Calculations on an Al_{Mg} center in orthorhombic MgHf2In3 [Cmmm] (1/6 substitution) with rev-vdW-DF2 (remark: doubtful: it includes the strain energy of another functional's geometry) yield a ΔE_sub of 0.04 eV. Calculations on Na substituting for Co in L12 TaCo3 [Pm-3m] (1 in 24) with MS-B86bl (remark: doubtful: it includes the strain energy of another functional's geometry) yield a ΔE_sub of 4.47 eV. With r2SCAN meta-GGA, we obtain for a Ca_{Cr} center in A15 Cr3Rh (1/24 substitution) (remark: doubtful: the cells may differ in a second way, such as a distortion that only some of them made, so their differences needn't come from the stated change) a ΔE_sub of -3.60 eV. Calculations on a Lu_{Sc} center in Heusler ScCu2Ga [Fm-3m] (1/8 substitution) with r2SCAN meta-GGA yield a ΔE_sub of 0.22 eV. Calculations on a Zn_{Cu} center in stannite Cu2CdSiTe4 (1/8 substitution) with GGA-PBEsol (remark: doubtful) yield a ΔE_sub of 0.00 eV. Calculations on an In_{Ti} center (site 1 of 6) in Magnéli phase Ti5O9 (1/10 substitution) with r2SCAN+rVV10 (remark: doubtful: it includes the strain energy of another functional's geometry) yield a ΔE_sub of 3.92 eV. Calculations on a substitutional vanadium impurity at the Ta site in trirutile NiTa2O6 (1/8 substitution) with GGA-PBEsol yield a ΔE_sub of 2.18 eV. With MS-PBEl, we obtain for a Pt_{Cu} center in monoclinic Co3CuAl4 [P2/m] (1/4 substitution) (remark: doubtful: it includes the strain energy of another functional's geometry) a ΔE_sub of -1.44 eV. With GGA-PBEsol, we obtain for Al substituting for Zn in Sr2ZnNSb [P21/m] (1 in 8) (remark: doubtful) a ΔE_sub of 0.08 eV. With OFR2, we obtain for W substituting for Ti in TiTa5 [P21/m] (1 in 4) (remark: doubtful: it includes the strain energy of another functional's geometry) a ΔE_sub of -0.33 eV. Calculations on a Sr_{Ba} center in tetragonal BaRhIrSn2 [I-4m2] (1/5 substitution) with r2SCAN meta-GGA yield a ΔE_sub of 0.06 eV. With DFT-LDA, we obtain for Mo substituting for Ga in chalcopyrite AgGaS2 [I-42d] (1 in 10) (remark: doubtful: it includes the strain energy of another functional's geometry) a ΔE_sub of 2.19 eV. Calculations on Rb substituting for Ba in Ba2Pt6GaGe [R-3m] (1 in 6) with PET-OMat-S (machine-learned potential) yield a ΔE_sub of 1.90 eV. Calculations on a Cd_{In} center in hexagonal Cu5In [P-62m] (1/6 substitution) with r2SCAN+SOC (remark: doubtful: it includes the strain energy of another functional's geometry) yield a ΔE_sub of 0.17 eV. With PBEsol+D3, we obtain for a Sb_{Se} center (3-fold site) in tetragonal Ga2Se3 [I4_1md] (1/24 substitution) (remark: doubtful: it includes the strain energy of another functional's geometry) a ΔE_sub of 1.86 eV. Calculations on Sn substituting for As (site 2 of 2) in Ga6PAs5 [P31m] (1 in 15) with r2SCAN meta-GGA (remark: doubtful) yield a ΔE_sub of 1.88 eV. With GGA-PBEsol, we obtain for a Zn_{In} center (site 1 of 5) in monoclinic Cu11In9 [P2/m] (1/18 substitution) a ΔE_sub of -0.27 eV. Calculations on a Sb_{Se} center in monoclinic Ta3ReS6Se2 [Cm] (1/4 substitution) with MS0 (remark: doubtful: it includes the strain energy of another functional's geometry) yield a ΔE_sub of 1.74 eV. With HSE06 hybrid DFT, we obtain for Na substituting for Ba (6-fold site) in Ba3V2O8 [R-3m] (1 in 6) (remark: doubtful: it includes the strain energy of another functional's geometry) a ΔE_sub of 6.56 eV. Calculations on a Te_{P} center (6-fold site) in rhombohedral SrHfP2 [R3m] (1/14 substitution) with r2SCAN+SOC (remark: doubtful: it includes the strain energy of another functional's geometry) yield a ΔE_sub of 0.36 eV. Calculations on a Ru_{Os} center in monoclinic OsSbTe [P2_1/c] (1/16 substitution) with HSE06 hybrid DFT (remark: doubtful: it includes the strain energy of another functional's geometry) yield a ΔE_sub of -0.75 eV. With GGA-PBEsol, we obtain for a Co_{Ir} center in cubic Ti6IrBi [Pm-3] (1/4 substitution) a ΔE_sub of 1.86 eV. With GGA-PBEsol, we obtain for a Zn_{Mg} center (site 4 of 5) in tetragonal ordered Mg3In0.75Ga0.25 [P4/mmm] (1/48 substitution) a ΔE_sub of 0.19 eV. Calculations on an O_{B} center in AlB2-type TaB2 (1/16 substitution) with GGA-PBEsol (remark: doubtful) yield a ΔE_sub of 0.91 eV. Calculations on a Ni_{Al} center in rhombohedral BaCaCuAl [R3m] (1/7 substitution) with GGA-PBEsol yield a ΔE_sub of 0.28 eV. With r2SCAN+SOC, we obtain for a Si_{Al} center in beta1-Cu3Al [Fm-3m] (1/8 substitution) (remark: doubtful) a ΔE_sub of 0.64 eV. With MACE-MPA-0 (machine-learned potential), we obtain for a B_{In} center in ZB InP (1/16 substitution) a ΔE_sub of 1.73 eV. With r2SCAN-L, we obtain for Sn substituting for Ga (site 5 of 6) in Ga6N4PAs [P3m1] (1 in 18) (remark: doubtful: it includes the strain energy of another functional's geometry) a ΔE_sub of 1.62 eV. With r2SCAN meta-GGA, we obtain for an In_{Ca} center in trigonal CaAg2Se2 [P-3m1] (1/6 substitution) a ΔE_sub of 3.86 eV. Calculations on a Hf_{Sr} center in tetragonal Sr2CaInN [P4/mmm] (1/12 substitution) with r2SCAN meta-GGA yield a ΔE_sub of -1.23 eV. Calculations on Cd substituting for Zn in SrIrZnO5 [C2/c] (1 in 4) with GGA-PBEsol (remark: doubtful) yield a ΔE_sub of 1.38 eV. With r2SCAN+SOC, we obtain for a Cd_{In} center in TiAl3-type Pd3In [I4/mmm] (1/8 substitution) (remark: doubtful: it includes the strain energy of another functional's geometry) a ΔE_sub of 0.75 eV.